Relaxed structures from a DFT study of Al at the coincidence interface of Ir(111) with N-terminated wurtzite AlN(000-1)

They can include metastable forms and reference structures, such as a clean host or a free molecule. Learned potentials proposed many of the starting structures, and made any amorphous part.

A periodic cell (Al37Ir68N36), relaxed in r2SCAN with the first 30 atoms held:
141
Lattice="8.1561 4.7089 0 -8.1561 4.7089 0 0 0 23.4527" pbc="T T T"
N -0.908 1.564 20.079
N -3.626 3.134 20.088
N 1.811 3.134 20.088
N -3.626 6.273 20.079
N 1.811 6.273 20.079
N -0.908 7.843 20.088
N -6.345 4.703 20.174
N -0.908 4.703 20.174
N 4.53 4.703 20.174
Al -2.703 1.592 20.73
Al 2.735 1.592 20.73
Al 0.014 3.104 20.73
Al -2.753 4.704 20.73
Al 2.684 4.704 20.73
Al 8.121 4.704 20.73
Al 0.016 6.301 20.73
Al -2.704 7.813 20.73
Al 2.733 7.813 20.73
Ir -2.273 2.333 23.183
Ir 3.165 2.333 23.183
Ir 0.44 2.362 23.183
Ir -6.345 4.703 23.171
Ir -3.609 4.707 23.183
Ir -0.908 4.703 23.171
Ir 1.828 4.707 23.183
Ir 4.53 4.703 23.171
Ir 7.265 4.707 23.183
Ir 0.446 7.042 23.183
Ir -2.278 7.071 23.183
Ir 3.159 7.071 23.183
Ir -0.913 1.566 1.944
Ir 1.816 1.561 1.933
Ir -5.002 3.915 1.931
Ir -2.273 3.932 1.932
Ir 0.437 3.913 1.929
Ir 3.165 3.933 1.931
Ir 5.875 3.914 1.93
Ir -3.631 6.275 1.944
Ir -0.901 6.27 1.93
Ir 1.808 6.276 1.943
Ir 4.536 6.269 1.936
Ir 0.446 8.645 1.93
Ir -3.632 3.138 4.125
Ir 1.806 3.138 4.129
Ir -2.265 5.506 4.148
Ir 0.447 5.48 4.146
Ir -0.913 7.855 4.136
Ir 0.457 0.796 4.156
Ir -0.927 3.143 4.16
Ir 4.508 3.146 4.155
Ir -4.987 5.477 4.163
Ir 3.17 5.499 4.164
Ir 5.886 5.479 4.153
Ir 1.791 7.857 4.156
Ir 1.809 4.716 6.347
Ir -2.274 2.362 6.366
Ir 0.441 2.363 6.388
Ir 3.157 2.363 6.366
Ir -6.355 4.715 6.374
Ir -3.633 4.712 6.369
Ir -0.922 4.713 6.355
Ir 4.526 4.711 6.376
Ir 7.241 4.713 6.372
Ir -2.274 7.063 6.355
Ir 0.447 7.063 6.361
Ir 3.165 7.069 6.362
Ir -0.933 1.591 8.632
Ir 1.754 1.583 8.612
Ir -2.291 3.902 8.57
Ir 3.156 3.902 8.588
Ir 5.905 3.938 8.588
Ir -4.977 3.952 8.589
Ir 0.449 3.956 8.597
Ir -3.65 6.284 8.616
Ir -0.955 6.284 8.585
Ir 1.803 6.272 8.626
Ir 4.498 6.292 8.591
Ir 0.44 8.595 8.588
Ir 0.301 0.522 10.736
Ir 4.77 3.144 10.726
Ir -2.363 5.277 10.703
Ir 3.035 5.26 10.732
Ir -5.112 5.705 10.731
Ir 5.753 5.676 10.721
Ir 0.303 5.756 10.724
Ir 2.088 7.842 10.726
Al -0.378 3.147 10.816
N 0.012 3.104 12.674
N -8.133 4.712 12.733
N -2.663 4.705 12.696
N 2.749 4.727 12.732
N -5.394 6.228 12.731
N 0.034 6.24 12.738
N 5.49 6.241 12.708
N -2.74 7.824 12.719
N 2.703 7.827 12.73
Al -3.607 3.121 13.164
Al 1.843 3.119 13.19
Al -0.897 7.829 13.181
Al -0.879 1.552 13.29
Al -6.329 4.687 13.268
Al -0.871 4.684 13.265
Al 4.552 4.697 13.267
Al -3.596 6.247 13.282
Al 1.828 6.266 13.296
N -3.61 3.124 15.104
N 1.833 3.124 15.118
N -0.895 7.832 15.116
N -0.889 1.559 15.178
N -6.331 4.694 15.166
N -0.887 4.685 15.158
N 4.549 4.696 15.162
N -3.605 6.258 15.175
N 1.826 6.264 15.186
Al -5.417 3.132 15.729
Al 0.026 3.128 15.735
Al -2.699 4.681 15.728
Al 2.737 4.688 15.732
Al -5.428 6.263 15.729
Al 0.004 6.265 15.729
Al 5.445 6.269 15.728
Al -2.7 7.838 15.73
Al 0.014 9.394 15.73
N -5.427 3.137 17.629
N 0.011 3.136 17.632
N -2.703 4.691 17.628
N 2.734 4.693 17.632
N -5.436 6.264 17.63
N -0.002 6.264 17.629
N 5.438 6.266 17.629
N -2.711 7.845 17.63
N 0.013 9.402 17.63
Al -0.899 1.559 18.192
Al -3.618 3.129 18.206
Al 1.821 3.128 18.207
Al -6.337 4.698 18.228
Al -0.899 4.698 18.23
Al 4.539 4.699 18.229
Al -3.617 6.267 18.192
Al 1.819 6.269 18.19
Al -0.901 7.837 18.206

A periodic cell (Al37Ir69N36), relaxed in r2SCAN with the first 30 atoms held:
142
Lattice="8.1561 4.7089 0 -8.1561 4.7089 0 0 0 23.4527" pbc="T T T"
N -0.908 1.564 20.079
N -3.626 3.134 20.088
N 1.811 3.134 20.088
N -3.626 6.273 20.079
N 1.811 6.273 20.079
N -0.908 7.843 20.088
N -6.345 4.703 20.174
N -0.908 4.703 20.174
N 4.53 4.703 20.174
Al -2.703 1.592 20.73
Al 2.735 1.592 20.73
Al 0.014 3.104 20.73
Al -2.753 4.704 20.73
Al 2.684 4.704 20.73
Al 8.121 4.704 20.73
Al 0.016 6.301 20.73
Al -2.704 7.813 20.73
Al 2.733 7.813 20.73
Ir -2.273 2.333 23.183
Ir 3.165 2.333 23.183
Ir 0.44 2.362 23.183
Ir -6.345 4.703 23.171
Ir -3.609 4.707 23.183
Ir -0.908 4.703 23.171
Ir 1.828 4.707 23.183
Ir 4.53 4.703 23.171
Ir 7.265 4.707 23.183
Ir 0.446 7.042 23.183
Ir -2.278 7.071 23.183
Ir 3.159 7.071 23.183
Ir -0.909 1.564 1.938
Ir 1.822 1.558 1.926
Ir -4.997 3.909 1.923
Ir -2.271 3.932 1.924
Ir 0.439 3.911 1.926
Ir 3.168 3.932 1.926
Ir 5.879 3.912 1.923
Ir -3.627 6.272 1.938
Ir -0.899 6.267 1.923
Ir 1.811 6.273 1.939
Ir 4.542 6.268 1.924
Ir 0.45 8.638 1.923
Ir 0.462 0.786 4.143
Ir -3.626 3.134 4.124
Ir -0.922 3.14 4.147
Ir 1.811 3.134 4.119
Ir 4.519 3.14 4.143
Ir -4.982 5.474 4.147
Ir -2.261 5.5 4.14
Ir 0.453 5.477 4.143
Ir 3.181 5.498 4.147
Ir 5.896 5.478 4.139
Ir -0.908 7.843 4.122
Ir 1.798 7.843 4.14
Ir 0.454 2.341 6.347
Ir 3.179 2.353 6.348
Ir -6.345 4.685 6.332
Ir -0.922 4.713 6.332
Ir 1.805 4.709 6.348
Ir 4.546 4.712 6.332
Ir -2.267 2.353 6.361
Ir -3.628 4.701 6.359
Ir 7.245 4.706 6.356
Ir -2.264 7.055 6.356
Ir 0.456 7.062 6.356
Ir 3.176 7.057 6.36
Ir 1.793 1.538 8.521
Ir 0.439 3.95 8.519
Ir 3.203 3.916 8.52
Ir -0.921 1.561 8.612
Ir -4.963 3.934 8.594
Ir -2.266 3.892 8.595
Ir 5.922 3.938 8.584
Ir -3.614 6.261 8.612
Ir -0.939 6.292 8.585
Ir 1.818 6.289 8.611
Ir 4.506 6.285 8.596
Ir 0.451 8.591 8.585
Al 1.81 3.134 10.502
Ir 0.331 0.56 10.729
Ir 4.781 3.137 10.728
Ir -2.383 5.286 10.73
Ir 0.323 5.705 10.729
Ir 5.773 5.692 10.73
Ir 2.045 7.841 10.729
Ir -0.67 3.124 10.755
Ir 3.043 5.286 10.757
Ir -5.096 5.7 10.757
N 0.011 0.029 12.734
N 5.403 3.128 12.733
N -2.703 4.735 12.73
N 0.023 6.248 12.734
N 5.456 6.245 12.729
N 2.684 7.842 12.729
N -0.015 3.13 12.795
N 2.721 4.72 12.796
N -5.425 6.264 12.795
Al -3.626 3.135 13.179
Al -0.907 7.844 13.176
Al -0.909 1.562 13.309
Al 1.812 3.135 13.343
Al -6.348 4.704 13.283
Al -0.905 4.708 13.283
Al 4.533 4.701 13.283
Al -3.621 6.274 13.309
Al 1.81 6.278 13.309
N -3.626 3.134 15.118
N -0.907 7.844 15.116
N -0.909 1.563 15.2
N 1.812 3.135 15.208
N -6.346 4.702 15.181
N -0.908 4.706 15.181
N 4.533 4.704 15.181
N -3.623 6.273 15.2
N 1.811 6.277 15.201
Al -5.431 3.141 15.742
Al -2.717 4.695 15.741
Al -0.011 6.279 15.742
Al 5.427 6.276 15.741
Al -2.71 7.849 15.742
Al 0 9.402 15.742
Al -0.012 3.141 15.764
Al 2.729 4.71 15.763
Al -5.438 6.261 15.764
N -5.436 3.143 17.638
N 5.439 3.143 17.639
N -2.713 4.697 17.638
N -0.01 6.271 17.639
N 5.427 6.271 17.638
N 0.005 9.406 17.639
N -0.005 3.143 17.651
N 2.727 4.703 17.651
N -5.444 6.265 17.651
Al -0.91 1.562 18.198
Al -3.626 3.134 18.212
Al 1.811 3.134 18.211
Al -6.345 4.701 18.238
Al -0.909 4.706 18.238
Al 4.533 4.704 18.238
Al -3.623 6.272 18.198
Al 1.811 6.276 18.198
Al -0.907 7.843 18.212

A periodic cell (Al37Ir68N36), relaxed in r2SCAN with the first 30 atoms held:
141
Lattice="8.1561 4.7089 0 -8.1561 4.7089 0 0 0 23.4527" pbc="T T T"
N -0.908 1.564 20.079
N -3.626 3.134 20.088
N 1.811 3.134 20.088
N -3.626 6.273 20.079
N 1.811 6.273 20.079
N -0.908 7.843 20.088
N -6.345 4.703 20.174
N -0.908 4.703 20.174
N 4.53 4.703 20.174
Al -2.703 1.592 20.73
Al 2.735 1.592 20.73
Al 0.014 3.104 20.73
Al -2.753 4.704 20.73
Al 2.684 4.704 20.73
Al 8.121 4.704 20.73
Al 0.016 6.301 20.73
Al -2.704 7.813 20.73
Al 2.733 7.813 20.73
Ir -2.273 2.333 23.183
Ir 3.165 2.333 23.183
Ir 0.44 2.362 23.183
Ir -6.345 4.703 23.171
Ir -3.609 4.707 23.183
Ir -0.908 4.703 23.171
Ir 1.828 4.707 23.183
Ir 4.53 4.703 23.171
Ir 7.265 4.707 23.183
Ir 0.446 7.042 23.183
Ir -2.278 7.071 23.183
Ir 3.159 7.071 23.183
Ir -0.915 1.564 1.948
Ir 1.82 1.562 1.93
Ir -4.997 3.918 1.94
Ir -2.271 3.934 1.929
Ir 0.44 3.913 1.928
Ir 3.169 3.934 1.935
Ir 5.876 3.912 1.927
Ir -3.627 6.276 1.943
Ir -0.894 6.268 1.938
Ir 1.811 6.275 1.942
Ir 4.538 6.27 1.931
Ir 0.448 8.642 1.929
Ir -3.623 3.132 4.131
Ir 1.812 3.139 4.13
Ir 5.9 5.483 4.141
Ir -0.912 7.853 4.129
Ir 0.468 0.795 4.156
Ir -0.919 3.151 4.157
Ir 4.515 3.15 4.16
Ir -4.983 5.479 4.153
Ir -2.26 5.503 4.159
Ir 0.451 5.48 4.151
Ir 3.182 5.5 4.162
Ir 1.795 7.847 4.158
Ir -2.265 2.351 6.365
Ir 0.454 2.357 6.37
Ir 3.173 2.361 6.364
Ir -6.343 4.706 6.37
Ir -3.63 4.702 6.36
Ir -0.907 4.712 6.376
Ir 1.815 4.711 6.372
Ir 4.523 4.708 6.396
Ir 7.245 4.712 6.358
Ir -2.269 7.065 6.37
Ir 0.444 7.061 6.362
Ir 3.173 7.059 6.37
Ir -0.913 1.575 8.616
Ir 1.769 1.569 8.578
Al 3.142 3.825 8.649
Ir -4.961 3.949 8.583
Ir -2.277 3.884 8.597
Ir 0.488 3.942 8.598
Ir 5.902 3.947 8.595
Ir -3.642 6.282 8.617
Ir -0.942 6.287 8.589
Ir 1.789 6.282 8.614
Ir 4.478 6.26 8.593
Ir 0.447 8.587 8.591
Ir 0.319 0.547 10.721
Ir -0.652 3.128 10.727
Ir 4.864 3.127 10.737
Ir 3.061 5.241 10.675
Ir -2.392 5.267 10.731
Ir -5.118 5.729 10.721
Ir 0.329 5.707 10.719
Ir 5.757 5.704 10.72
Ir 2.077 7.85 10.72
N 0.014 0.019 12.722
N -0.036 3.12 12.722
N -2.71 4.726 12.724
N 2.73 4.713 12.704
N -5.416 6.236 12.721
N 0.024 6.237 12.719
N 5.454 6.235 12.719
N 2.684 7.826 12.713
N 5.411 3.126 12.75
Al -3.627 3.124 13.168
Al 1.814 3.126 13.166
Al -0.9 7.834 13.179
Al -0.909 1.555 13.292
Al -6.342 4.693 13.266
Al -0.907 4.696 13.267
Al 4.521 4.693 13.265
Al -3.626 6.266 13.296
Al 1.821 6.253 13.279
N -3.626 3.127 15.107
N 1.81 3.126 15.108
N -0.903 7.837 15.114
N -0.908 1.557 15.182
N -6.343 4.696 15.162
N -0.907 4.698 15.163
N 4.527 4.699 15.164
N -3.626 6.267 15.184
N 1.813 6.265 15.175
Al 0.006 3.134 15.728
Al -2.718 4.688 15.729
Al 2.718 4.688 15.728
Al -5.448 6.27 15.729
Al -0.006 6.269 15.728
Al 5.426 6.269 15.728
Al -2.713 7.845 15.726
Al 2.724 7.841 15.726
Al 0.003 9.398 15.73
N -5.437 3.138 17.628
N 0 3.139 17.629
N 5.438 3.139 17.629
N -2.713 4.694 17.63
N 2.723 4.694 17.63
N -5.447 6.267 17.631
N -0.008 6.267 17.63
N 5.428 6.267 17.63
N 0.006 9.404 17.631
Al -0.908 1.561 18.19
Al -3.626 3.13 18.206
Al 1.811 3.13 18.205
Al -6.344 4.7 18.227
Al -0.907 4.7 18.227
Al 4.53 4.7 18.226
Al -3.626 6.27 18.189
Al 1.812 6.269 18.19
Al -0.907 7.84 18.205

A periodic cell (Al37Ir69N36), relaxed in r2SCAN with the first 30 atoms held:
142
Lattice="8.1561 4.7089 0 -8.1561 4.7089 0 0 0 23.4527" pbc="T T T"
N -0.908 1.564 20.079
N -3.626 3.134 20.088
N 1.811 3.134 20.088
N -3.626 6.273 20.079
N 1.811 6.273 20.079
N -0.908 7.843 20.088
N -6.345 4.703 20.174
N -0.908 4.703 20.174
N 4.53 4.703 20.174
Al -2.703 1.592 20.73
Al 2.735 1.592 20.73
Al 0.014 3.104 20.73
Al -2.753 4.704 20.73
Al 2.684 4.704 20.73
Al 8.121 4.704 20.73
Al 0.016 6.301 20.73
Al -2.704 7.813 20.73
Al 2.733 7.813 20.73
Ir -2.273 2.333 23.183
Ir 3.165 2.333 23.183
Ir 0.44 2.362 23.183
Ir -6.345 4.703 23.171
Ir -3.609 4.707 23.183
Ir -0.908 4.703 23.171
Ir 1.828 4.707 23.183
Ir 4.53 4.703 23.171
Ir 7.265 4.707 23.183
Ir 0.446 7.042 23.183
Ir -2.278 7.071 23.183
Ir 3.159 7.071 23.183
Ir -0.904 1.567 1.94
Ir 1.826 1.561 1.928
Ir -4.992 3.914 1.925
Ir -2.264 3.934 1.925
Ir 0.445 3.915 1.931
Ir 3.176 3.936 1.927
Ir 5.885 3.915 1.928
Ir -3.621 6.277 1.94
Ir -0.89 6.271 1.925
Ir 1.817 6.277 1.937
Ir 4.547 6.268 1.928
Ir 0.454 8.644 1.925
Ir 0.465 0.798 4.144
Ir -3.609 3.135 4.126
Ir -0.905 3.15 4.148
Ir 1.821 3.139 4.119
Ir 4.524 3.137 4.143
Ir -4.974 5.483 4.142
Ir -2.243 5.5 4.149
Ir 0.472 5.491 4.142
Ir -0.898 7.849 4.119
Ir 1.815 7.857 4.144
Ir 3.195 5.497 4.152
Ir 5.901 5.482 4.155
Ir -3.619 4.717 6.338
Ir -2.245 7.072 6.348
Ir 0.467 7.063 6.332
Ir 0.473 2.349 6.36
Ir -2.248 2.361 6.356
Ir 3.189 2.366 6.359
Ir -6.331 4.713 6.351
Ir -0.893 4.718 6.364
Ir 1.82 4.709 6.355
Ir 4.553 4.712 6.372
Ir 7.269 4.714 6.374
Ir 3.184 7.06 6.353
Ir -2.193 3.92 8.539
Ir -0.85 1.568 8.609
Ir 1.822 1.604 8.557
Ir 0.496 3.934 8.591
Ir 3.188 3.906 8.586
Ir -4.975 3.991 8.559
Ir 5.955 3.952 8.603
Ir -3.614 6.325 8.586
Ir -0.909 6.313 8.573
Ir 1.799 6.263 8.6
Ir 4.496 6.271 8.57
Ir 0.477 8.617 8.596
Ir -3.565 3.189 10.609
Ir 4.785 3.132 10.729
Ir -0.71 3.151 10.722
Ir 3.047 5.291 10.731
Ir -2.302 5.41 10.719
Ir 5.785 5.621 10.743
Ir -5.108 5.653 10.706
Ir 0.328 5.731 10.725
Ir 2.023 7.824 10.718
Al 0.275 0.417 10.831
N -0.061 3.097 12.71
N 5.373 3.114 12.748
N 2.708 4.725 12.731
N 8.131 4.72 12.685
N -5.462 6.22 12.703
N -0.003 6.228 12.746
N -2.729 4.723 12.752
N 5.433 6.22 12.783
N 2.644 7.823 12.787
Al 1.789 3.121 13.161
Al -0.932 7.827 13.187
Al -0.929 1.542 13.309
Al -3.659 3.112 13.28
Al -6.384 4.685 13.289
Al -0.92 4.681 13.278
Al 4.498 4.68 13.291
Al -3.667 6.259 13.292
Al 1.783 6.251 13.312
N 1.792 3.122 15.106
N -0.926 7.83 15.123
N -0.922 1.55 15.197
N -3.645 3.123 15.167
N -6.372 4.696 15.178
N -0.925 4.687 15.173
N 4.509 4.689 15.185
N -3.651 6.259 15.187
N 1.792 6.258 15.203
Al 2.688 1.558 15.738
Al -0.009 3.127 15.738
Al -2.731 4.693 15.748
Al 2.699 4.68 15.741
Al -0.029 6.262 15.739
Al -2.733 7.834 15.737
Al -0.021 9.39 15.746
Al 5.415 6.255 15.752
Al 2.693 7.838 15.751
N -0.009 3.135 17.635
N 5.427 3.134 17.635
N -2.722 4.694 17.641
N 2.713 4.689 17.638
N -5.458 6.264 17.635
N -0.021 6.263 17.637
N 5.419 6.261 17.644
N 2.705 7.846 17.642
N -0.006 9.399 17.64
Al -0.915 1.558 18.197
Al -3.636 3.128 18.21
Al 1.802 3.128 18.212
Al -6.356 4.699 18.236
Al -0.916 4.697 18.235
Al 4.52 4.695 18.234
Al -3.636 6.268 18.196
Al 1.8 6.266 18.195
Al -0.918 7.835 18.211

A periodic cell (Al37Ir68N36), relaxed in r2SCAN with the first 30 atoms held:
141
Lattice="8.1561 4.7089 0 -8.1561 4.7089 0 0 0 23.4527" pbc="T T T"
N -0.908 1.564 20.079
N -3.626 3.134 20.088
N 1.811 3.134 20.088
N -3.626 6.273 20.079
N 1.811 6.273 20.079
N -0.908 7.843 20.088
N -6.345 4.703 20.174
N -0.908 4.703 20.174
N 4.53 4.703 20.174
Al -2.703 1.592 20.73
Al 2.735 1.592 20.73
Al 0.014 3.104 20.73
Al -2.753 4.704 20.73
Al 2.684 4.704 20.73
Al 8.121 4.704 20.73
Al 0.016 6.301 20.73
Al -2.704 7.813 20.73
Al 2.733 7.813 20.73
Ir -2.273 2.333 23.183
Ir 3.165 2.333 23.183
Ir 0.44 2.362 23.183
Ir -6.345 4.703 23.171
Ir -3.609 4.707 23.183
Ir -0.908 4.703 23.171
Ir 1.828 4.707 23.183
Ir 4.53 4.703 23.171
Ir 7.265 4.707 23.183
Ir 0.446 7.042 23.183
Ir -2.278 7.071 23.183
Ir 3.159 7.071 23.183
Ir -0.909 1.564 1.94
Ir 1.823 1.557 1.928
Ir -4.997 3.912 1.93
Ir -2.269 3.933 1.928
Ir 0.443 3.91 1.935
Ir 3.169 3.93 1.931
Ir 5.876 3.91 1.928
Ir -3.627 6.273 1.948
Ir -0.898 6.266 1.93
Ir 1.81 6.273 1.941
Ir 4.539 6.27 1.936
Ir 0.447 8.637 1.935
Ir -3.625 3.13 4.125
Ir 1.808 3.134 4.125
Ir -0.906 7.845 4.125
Ir 0.467 0.794 4.156
Ir -0.927 3.141 4.156
Ir 4.515 3.137 4.159
Ir -4.98 5.474 4.158
Ir -2.257 5.501 4.158
Ir 0.451 5.477 4.155
Ir 3.181 5.493 4.156
Ir 5.894 5.469 4.155
Ir 1.802 7.851 4.156
Ir -2.27 2.346 6.361
Ir 3.176 2.342 6.385
Ir 0.452 2.356 6.361
Ir -6.34 4.706 6.378
Ir -3.621 4.711 6.386
Ir -0.911 4.706 6.378
Ir 1.807 4.7 6.355
Ir 4.531 4.7 6.379
Ir 7.255 4.702 6.36
Ir -2.273 7.059 6.386
Ir 0.452 7.065 6.356
Ir 3.178 7.056 6.356
Ir -0.905 1.565 8.619
Ir 1.78 1.572 8.593
Ir -4.957 3.945 8.582
Ir -2.255 3.886 8.594
Ir 0.489 3.939 8.584
Ir 3.18 3.883 8.582
Ir 5.914 3.946 8.593
Al -3.624 6.275 8.641
Ir -0.94 6.285 8.582
Ir 1.813 6.274 8.618
Ir 4.498 6.295 8.584
Ir 0.452 8.588 8.584
Ir 0.294 0.526 10.727
Ir -0.608 3.126 10.726
Ir 4.792 3.152 10.719
Ir -2.384 5.257 10.719
Ir 3.054 5.259 10.72
Ir -5.127 5.705 10.719
Ir 0.313 5.704 10.721
Ir 5.75 5.752 10.727
Ir 2.069 7.857 10.72
N 0.012 0.025 12.732
N -0.033 3.131 12.733
N -2.724 4.731 12.72
N 2.735 4.736 12.719
N 0.018 6.242 12.719
N 5.456 6.248 12.732
N -5.413 6.264 12.72
N -2.74 7.826 12.72
N 2.681 7.842 12.719
Al -3.631 3.134 13.175
Al 1.814 3.139 13.175
Al -0.905 7.839 13.175
Al -0.907 1.565 13.297
Al -6.341 4.716 13.262
Al -0.919 4.701 13.262
Al 4.538 4.695 13.262
Al -3.626 6.274 13.288
Al 1.812 6.274 13.288
N -3.628 3.132 15.113
N 1.811 3.137 15.113
N -0.905 7.842 15.113
N -0.907 1.565 15.186
N -6.342 4.707 15.162
N -0.911 4.705 15.162
N 4.531 4.7 15.162
N -3.626 6.274 15.182
N 1.811 6.274 15.179
Al 2.71 1.569 15.729
Al -5.433 3.141 15.728
Al 0.004 3.142 15.729
Al -2.72 4.695 15.729
Al 2.721 4.696 15.729
Al -0.01 6.274 15.729
Al 5.426 6.274 15.729
Al -2.712 7.847 15.729
Al 0.003 9.404 15.729
N -5.438 3.143 17.63
N 0 3.143 17.63
N 5.438 3.142 17.631
N -2.714 4.697 17.631
N 2.724 4.699 17.63
N -5.447 6.271 17.631
N -0.009 6.27 17.63
N 5.427 6.27 17.63
N 0.006 9.407 17.631
Al -0.908 1.564 18.189
Al -3.627 3.134 18.205
Al 1.811 3.135 18.205
Al -6.345 4.704 18.227
Al -0.908 4.704 18.227
Al 4.53 4.703 18.227
Al -3.626 6.273 18.189
Al 1.811 6.273 18.19
Al -0.907 7.843 18.205
